{"compound": "Fe13Co3", "space_group": "Pm-3m", "system": "(110) facet", "method": "DFT (r2SCAN)", "surface energy [J m-2]": 2.60}
{"compound": "Te4O9", "space_group": "R-3", "method": "r²SCAN+rVV10", "a-axis lattice thermal conductivity at 300 K (r2SCAN, phonon BTE) [W/(m·K)]": 3.62, "b-axis κl at T = 300 K obtained by solving the BTE with the r²SCAN functional [W/(m·K)]": 3.62, "κL along c at 300 K (r2SCAN-BTE) [W/(m·K)]": 1.30, "mean free path above which phonons carry half of the heat at 300 K (Boltzmann transport, r²SCAN) [nm]": 37.5, "Tr(κL)/3 of the isotopically pure material at 300 K (BTE, r2SCAN functional) [W/(m·K)]": 2.86, "r2SCAN BTE 4ph share of heat-carrying phonon scattering at T = 300 K [%]": 10.0}
{"compound": "CuSi", "space_group": "Immm", "system": "(110) facet", "method": "DFT (r2SCAN)", "workfunction [eV]": 4.79}
{"compound": "AlB", "space_group": "R-3m", "method": "DFT (r2SCAN)", "electron-phonon resistivity at 300 K [μΩ·cm]": 4.2}
{"compound": "Ni14AlSi", "space_group": "P4/mmm", "method": "DFT (r2SCAN)", "theoretical electronic band gap [eV]": 0.00}
{"compound": "chalcopyrite CuBSe2", "method": "DFT (r2SCAN)", "optical dielectric constant": 8.83, "frequency of the softest optical mode at the Brillouin-zone center [cm-1]": 78, "highest Γ-point phonon frequency including LO–TO splitting [cm-1]": 594, "1/ε∞ − 1/ε_0": 0.0122}
{"compound": "dugganite-type Pb3Zn3V2TeO14", "method": "hybrid DFT (HSE06)", "remark": "without LO-TO splitting", "highest-frequency Γ mode without LO–TO splitting [cm-1]": 906}
{"compound": "In2Ga", "space_group": "I4/mcm", "method": "PBEsol with the coupling to phonons", "linear specific heat coefficient [mJ/(mol K²)]": 5.83}
{"compound": "Ag2MgSiS4", "space_group": "I-42m", "method": "DFT (r2SCAN)", "electronic contribution to the dielectric constant from r2SCAN": 5.31}
{"compound": "K2SiAs2", "space_group": "Ibam", "system": "temperature: 50", "method": "DFT (r2SCAN)", "max. principal κL (50 K, BTE, r2SCAN) [W/(m·K)]": 19.18, "Tr(κL)/3 of the isotopically pure material at 50 K (BTE, r2SCAN functional) [W/(m·K)]": 12.18, "r2SCAN BTE 4ph share of heat-carrying phonon scattering at T = 50 K [%]": 1.5, "mean free path above which phonons carry half of the heat at 50 K (Boltzmann transport, r²SCAN) [nm]": 302.4, "a-axis lattice thermal conductivity at 50 K (r2SCAN, phonon BTE) [W/(m·K)]": 10.00, "b-axis κl at T = 50 K obtained by solving the BTE with the r²SCAN functional [W/(m·K)]": 6.99}
{"compound": "Sr4BiNTe", "space_group": "I4mm", "system": "temperature: 600, carriers: holes, doping: 19", "method": "strained cells' stresses (r²SCAN+rVV10)", "longitudinal modulus used as AMSET input [GPa]": 75}
{"compound": "BaSiO3", "space_group": "P212121", "method": "DFT (r2SCAN)", "electronic contribution to the dielectric constant from r2SCAN": 2.84}
{"compound": "Mn5Ga3", "space_group": "P63/mcm", "system": "(11-22) facet", "method": "DFT (r2SCAN)", "surface energy [J m-2]": 1.41}
{"compound": "As2Te2Se", "space_group": "R-3m", "method": "strained cells' levels (r²SCAN, without spin-orbit coupling)", "hole deformation potential Ξh [eV]": 2.8}
{"compound": "α-MnMoO4", "space_group": "C2/m", "experiment": "formation enthalpy -284.8 kcal/mol (298 K, solution calorimetry)", "method": "r²SCAN+U+rVV10", "formation energy from the elements [eV atom⁻¹]": -2.02}
{"compound": "epsilon-FeSi", "space_group": "P213", "system": "(221) surface, no spin", "method": "DFT (PBEsol)", "remark": "may be polar", "surface energy [J m-2]": 2.97}
{"compound": "Y8As4S3", "space_group": "C2/m", "method": "DFT (r2SCAN)", "minimum over directions of the r2SCAN phonon-limited resistivity ρ at 300 K [μΩ·cm]": 44.95}
{"compound": "Ca5Ge3F", "space_group": "I4/mcm", "method": "hybrid DFT (HSE06)", "theoretical electronic band gap [eV]": 0.00}
{"compound": "LaIr2O6", "space_group": "P-31m", "system": "(10-11) surface", "method": "DFT (r2SCAN)", "surface energy [J m-2]": 1.13}
{"compound": "Na7Cd5", "space_group": "C2/m", "method": "r²SCAN+rVV10", "photon-energy span of the hyperbolic band [eV]": 0.00, "C* value in CIELAB colour space": 2, "L* value": 88, "a* (CIE 1976 L*a*b*)": -2, "CIELAB b*": 1, "minimum principal-axis plasma energy ħω_p,min [eV]": 3.52}
{"compound": "Cu2ZnGeTeS3", "space_group": "P1", "method": "DFT (r2SCAN)", "shear modulus [GPa]": 34, "E-modulus [GPa]": 88}
{"compound": "Ca3Al2Ge2", "space_group": "Immm", "method": "DFT (r2SCAN)", "crystallographic density Dx [g/cc]": 3.05, "E_hull (compound itself excluded from the hull) [meV per atom]": -12, "cohesive energy (E_coh) [eV atom⁻¹]": 3.64, "N(EF) [per eV per atom]": 0.25}
{"compound": "Ba2O(SeO4)", "space_group": "C2/m", "method": "r²SCAN0", "volume [Å³/atom]": 18.5}
{"compound": "Cu2MgSiTeS3", "space_group": "Cm", "method": "hybrid DFT (HSE06)", "theoretical electronic band gap [eV]": 2.14}